At the ωB97M-V/SMD//B3LYP-D4 with no outer waters level, aqueous [Ga(CH4N2O)(H2O)5]³⁺ (octahedral, singlet, ligand bound by 1 carbonyl O; ligand, in any protonation state: urea) shows a Wiberg bond order from Ga to the ligand's carbonyl O of 0.50, a minimum gallium–water Wiberg bond index of 0.38 and a maximum Ga–OH₂ Wiberg bond index of 0.40.